PBEsol on r²SCAN+rVV10 geometries gives a free-standing (111) film of 5 cation layers cut from monoclinic (P21/c) HfO2 (with 2 × (O replaced by 2 F) on each face per 49 Å² cell) (remark: not checked against measurements) a surface energy (mean of both faces, relative to the crystal and free HF and H2O at 0 K) of 0.10 J/m^2, a formation energy relative to bulk monoclinic P21/c and gas-phase HF and H2O at 0 K of 30.8 meV per cation, an energy of the exchange reaction between the bare film and HF, evolving H2O, per O replaced by 2 F (negative if exothermic) of -1.971 eV and an absolute vacuum-level difference between the two surfaces of 0.00 eV.
PBEsol on r²SCAN+rVV10 geometries gives an unsupported 6-cation-layer ZrO2 (100) slab cleaved from the monoclinic P21/c phase (after adsorption of 2 HF per 28 Å² on each of the two surfaces) (remark: not checked against measurements) a surface energy (mean of both faces, relative to the crystal and free HF at 0 K) of -0.74 J/m^2, a formation energy relative to monoclinic P21/c bulk and gas-phase HF at 0 K of -212.4 meV per cation and an energy of adsorption on the initially bare film, per HF (negative when energetically favoured) of -2.017 eV.
r²SCAN on r²SCAN+rVV10 geometries predicts that a free-standing (010) film of 6 cation layers cut from monoclinic (P21/c) Hf0.5Zr0.5O2 (Hf and Zr in alternate planes, at -3% biaxial strain, bare) (remark: not checked against measurements) has a surface energy (mean of both faces, relative to the equally strained crystal) of 1.48 J/m^2, an energy relative to the unstrained bulk monoclinic (P21/c) phase of 450.4 meV per cation, an energy of the bulk counterpart under the same strain above the strain-free bulk P21/c phase of 67.0 meV per cation and an absolute vacuum-level difference between the two surfaces of 0.04 eV.